DFT results

crystal & space group & system & functional & calculated band gap E$_{g}$ [eV] \\
\hline
Sc2InAlN4 & Pmmm & at 10 GPa & HSE06 & 1.96 \\